First-principles data

The reaction Ta-O + CH3OH → Ta-OCH3 + H-O of one molecule with one Ta-O bond in amorphous phase of Ta2O5 (at the transition state for one representative 2.03 Å Ta–O bond, attacked Ta coordinated by 6 O, leaving O by 3 Ta at 130° and 135° to that bond) was studied in r²SCAN+rVV10 (remark: a learned potential made the glass; other bonds change too; the attacked bond doesn't fully break), where its imaginary normal-mode frequency with the remainder of the glass matrix immobilized equals 257 cm-1, its internuclear distance r between the attacked tantalum and the leaving oxygen equals 2.03 Å, its d(Ta–O) between the attacked atom and the O from the molecule equals 2.39 Å, its distance between the O of the molecule and the transferred H equals 1.06 Å and its distance between the leaving O and the transferred H equals 1.41 Å.
ferromagnetic Ni(111) with one Ni atom at a depth of 2.0 Å replaced by Ag was studied in rev-vdW-DF2 (remark: this method missed its lab check on pure metals), where its Ag-on-Ni substitutional formation energy E_form with chemical potentials from the elemental solids (Ni ferromagnetic) equals 1.19 eV and its energy of the impurity at this site relative to the same kind of site 4.0 Å deep (negative means more stable here) equals 0.02 eV.
Within LAK on r²SCAN geometries, an In atom (bonded to 6 O at 2.07 to 2.48 Å) in amorphous indium gallium zinc oxide with an atomic ratio of In:Ga:Zn = 4:1:1 (non-defective cell, melt-quench realization 7) (remark: such values missed their lab check, which had only other elements; a learned potential made the glass) is found to have a quadrupole coupling constant C_Q of ¹¹⁵In of -245 MHz.
Within r²SCAN, an O atom (bonded to 2 In and 2 Zn; 3.70 Å from the defect) at an O vacancy (charge +2; the missing O was bonded to 1 In, 1 Ga and 2 Zn; nearest metals Ga at 2.0 Å, Zn at 2.1 Å, Zn at 2.5 Å, In at 2.7 Å and Ga at 3.5 Å) in amorphous indium gallium zinc oxide with an atomic ratio of In:Ga:Zn = 1:3:2 (remark: not checked against measurements; a learned potential made the glass; includes a lasting rearrangement of the glass; without the cell's charged background, about 0.2 eV higher per unit of positive charge; with the core hole its sign may differ) is found to have an initial-state O 1s core-level binding energy shift relative to the O average in the defect-free film of 0.15 eV and an initial-state chemical shift of the O 1s XPS binding energy from the same atom's defect-free value of 0.01 eV.
solid Hf(C7H14NO)4 (C7H14NO has SMILES CC(C)N=C([O-])C(C)C) (molecular crystal, P-1 symmetry, primitive-cell Z = 4, hypothetical structure with the Zr analogue as template) was studied in rev-vdW-DF2, where its mass density equals 1.427 g/cm^3.
A Hf atom (bonded to 5 O at 2.02 to 2.21 Å, 1 H at 2.14 Å and 1 N at 2.42 Å; bonded to the added H; 2.5 Å into the amorphous HfO2 from the electrode's outer plane) at interstitial H (1.6 Å into the amorphous HfO2 from the electrode's outer plane) in a stack of a-HfO2 between two TiN(001) contacts was studied in r²SCAN (remark: one small model of the interface; the stack has a lower, rebuilt form; includes a wider rearrangement of the stack; atoms move off their sites), where its topological (Bader) charge of Hf in the ground state equals 2.67 e and its on-site electron population difference, core-hole state minus ground state, in bands within ~1 eV of EF equals 0.48.
Sn substituting for C in 4H-silicon carbide (#186) (4H, hex. C lattice site, uncharged) was studied in PBEsol (partly with r²SCAN force constants) + T-matrix (remark: not checked against measurements; from a small supercell, whose images affect the defect strongly), where its lowest resonant phonon-scattering frequency, sharp or broad, from the scattering phase shifts equals 3.7 THz.
the gas-phase reaction of V(N(CH3)2)4 with atomic hydrogen to form V(CH3NCH2)(N(CH3)2)3 and H2 was studied in transition-state theory with Eckart tunneling on ωB97M-V//ωB97X-D3(BJ) (remark: not checked against measurements), where its log10 of the bimolecular rate constant in cm³/(molecule·s) at 100 °C (high-pressure limit) equals -11.7, its log10 of the bimolecular rate constant in cm³/(molecule·s) at 200 °C (high-pressure limit) equals -11.4, its log10 of the bimolecular rate constant in cm³/(molecule·s) at 300 °C (high-pressure limit) equals -11.1 and its log10 of the bimolecular rate constant in cm³/(molecule·s) at 400 °C (high-pressure limit) equals -10.9.
the gas-phase dissociative ionization e⁻ + Ag(dmae) → Ag⁺ + dmae + 2 e⁻ (dmae: 2-dimethylaminoethoxo) was studied in CCSD(T)//ωB97X-D3(BJ) (remark: not checked against measurements), where its thermochemical threshold at 0 K equals 9.91 eV.
O substituting for N paired with Hf substituting for Al in wurtzite aluminum nitride (charge +1, spin 1/2, about C1 symmetry, nucleus: N with 4 Al at 1.88 to 1.90 Å, 3.61 Å from the atom with the most spin) was studied in PBEsol on HSE06 geometries (remark: the sign means little, as η is near 1), where its ¹⁴N nuclear quadrupole coupling constant equals -0.22 MHz.
Within r²SCAN+rVV10, the band of the Al-O stretch of OH bonded to two Al and Hf (the higher in wavenumber of 2 such; one mode per cell) at the reacting site after the step O-H* + O-HfCl3* → (O)2HfCl2* + HCl (earlier: HfCl4 binds at O-H and loses Cl as HCl) on (0001)-oriented α-Al2O3 with a hydroxylated surface (15.3 bridging OH sites/nm²) (supercell cross-section 1.4 nm²) (remark: not checked against measurements; the product may have lower forms; less sure, as it couples to atoms that were held) is found to have an absolute IR intensity A per cell (E-field perpendicular to the surface) of 16 km/mol.
Within r²SCAN+rVV10, the removal of one surface atom as GeBr4(g) on initially bare rutile GeO2(110), after adsorbing 8.4 HBr per nm² (1.07 nm² cell) (remark: not checked against measurements; a rebuilt layer, which a real surface needn't reach; an upper bound; sensitive to the slab's thickness) is found to have an energy cost of removal at the easiest site found, with any ligands abstracted from the surface of 1.37 eV.
A C atom (in CHO2; bonded to H and 2 O) of reacted HCOOH (split into CHO2 (on Zn) and H (on O)) on ZnO(10-10) (wurtzite, clean surface) (at a coverage of 0.75/nm²) was studied in r²SCAN ΔSCF on r²SCAN+rVV10 geometries (remark: not checked against measurements; other products may be lower; less sure, as electrons probably drifted into a level that the hole pulls down), where its C 1s binding energy shift vs. gaseous HCOOH (reference C bonded to H and 2 O) equals -2.18 eV and its final-state part of the C 1s XPS binding-energy shift relative to C bonded to H and 2 O in isolated HCOOH equals -2.23 eV.
Within RPBE//rev-vdW-DF2, the decomposition of Al(CH3)2Cl* to Al(CH3)Cl* + CH3* on F-covered Al/Rh-terminated RhAl(110) at 11.9 F/nm² (cell cross-section 1.01 nm^2) (remark: the layer has a lower arrangement that the search missed; the saddle has no imaginary mode on a rigid slab; the surface itself rearranges; the layer rearranges into a higher form than its reference, and a lower one may exist; may include a further rebuilding of the surface; any barrier to entering the layer is left out) is found to have an energy of the activated complex relative to the reactant in the gas phase of -0.08 eV.
an individual Na adatom on the Ru(0001) slab with all fcc sites occupied by H atoms was studied in transition-state theory on rev-vdW-DF2 with r²SCAN+rVV10's prefactor (remark: the same calculation in r2SCAN+rVV10 missed its lab check on barriers; only a scale, as the barrier is under 3 kT), where its single-path hopping rate in the most favorable direction at 250 °C equals 3.8e+11 s⁻¹ and its single-path hopping rate in the most favorable direction at 400 °C equals 6.4e+11 s⁻¹.
A surface O atom (bonded to Hf, and to Hf of the adsorbate; level with the adsorbate-free surface's top heavy atom) beside the adsorbed product of the step O-Hf(C5H5)(NMe2)2* + H2O → O-Hf(C5H5)(NMe2)(OH)* + HNMe2 (earlier: HfCp(NMe2)3 binds at O-H and loses NMe2 as HNMe2) on amorphous HfO2 with 6.7 OH groups/nm² (at a coverage of 0.84/nm²) was studied in r²SCAN+rVV10 (remark: one small patch, and a learned potential made the glass; the product may have lower forms), where its d_O-Hf equals 1.98 Å and its length of the O-Hf bond to the adsorbed species equals 1.93 Å.
gaseous PS2 (name: phosphorus disulfide) was studied in G0W0@ωB97X-D3(BJ)//ωB97X-D3(BJ) (remark: not checked against measurements), where its vertical ionization energy from occupied level 1 (counted from the HOMO, degenerate levels as one) equals 9.4 eV, its vertical ionization energy from occupied level 2 (counted from the HOMO, degenerate levels as one) equals 9.8 eV, its vertical ionization energy from occupied level 3 (counted from the HOMO, degenerate levels as one) equals 10.3 eV, its vertical ionization energy from occupied level 4 (counted from the HOMO, degenerate levels as one) equals 12.3 eV, its vertical ionization energy from occupied level 5 (counted from the HOMO, degenerate levels as one) equals 12.6 eV and its vertical ionization energy from occupied level 6 (counted from the HOMO, degenerate levels as one) equals 12.9 eV.
the reaction WOCl4* → WCl4* + O* on Si-terminated tetragonal WSi2(112) precovered with 4.8 CH3 per nm² (cell cross-section 1.24 nm^2) was studied in optB88-vdW//rev-vdW-DF2 (remark: the same calculation in rev-vdW-DF2 missed its lab check on clean surfaces' barriers; includes a transfer of charge that depends on the cell, and is probably overstated), where its activation energy from the adsorbed reactant equals 1.34 eV.
A C atom (in C2H5Zn; bonded to 3 H and C) of reacted ZnEt2 (split into C2H5Zn (on Ge) and C2H5 (on Si)) on clean, dimerized Si0.5Ge0.5(100) with p(2x2) dimer buckling (at a coverage of 0.82/nm²) was studied in HSE06 ΔSCF on r²SCAN+rVV10 geometries (remark: its lab check passed, but had no case like this; one random arrangement of the alloy; other products may be lower), where its C 1s core-level binding energy (CLBE, from the surface's pre-adsorption vacuum level, aligned to one measured peak) equals 289.43 eV.
Within r²SCAN, Hf at the coincidence interface of Ru(0001) with Ti-terminated TiN(111) (substituting on the most compressed Ru site, one solute atom per 1.01 nm², matched at 16:13 surface cells, rotated by 13.9°, TiN strained by 0.3% and 0.3%) (remark: not checked against measurements; an idealized interface, with no sites tried inside the TiN) is found to have an energy of the segregated solute minus that of the solute on a substitutional site in bulk Ru of -0.05 eV.
the aqueous cleavage of the Si-O bond of Si(OH)2-O in the ring Si(OH)2O(SiH2O)2 (a cluster model of strained SiO2) by HO2⁻ (keeping its O-O bond) (3 further explicit waters, etchant at 1 mol/L, associative path) was studied in ωB97M-V/SMD//B3LYP-D4 (remark: this method missed its lab check; the change with temperature is unreliable), where its maximum Gibbs energy rise from the reactants or any minimum to a later transition state at 80 °C equals 52.3 kJ/mol and its log₁₀(k_TST/s⁻¹) per bond (80 °C, [etchant] = 1 M) equals 5.1.
Within rev-vdW-DF2, the reaction HCOOH* → CHOH* + O* on Mo(110) precovered with 2.3 (EtCp) per nm² (1.75 nm² cell) (remark: this method missed its lab check on clean surfaces' barriers; the clean surface's cell may differ in width) is found to have a coverage-induced shift of the transition-state energy from its clean-surface value, both relative to the gas phase of 0.46 eV.
Within r²SCAN, monoclinic (P21/c) ZrO2 with Y on 3.12% of the cation sites and H on 1.56% of the anion sites (stress-free, one quasi-random Zr31YO63H cell) (remark: not checked against measurements) is found to have a ΔE vs. Pca2_1 of -47.3 meV per formula unit.
Within RPBE//rev-vdW-DF2, the HfBr2 adsorbate on the Si termination of HfSi(210) (axis convention b < c < a) (remark: the same calculation in rev-vdW-DF2 missed its lab check) is found to have an E_f [reference phases: Hf(s), HBr(g), H2(g)] of -3.41 eV.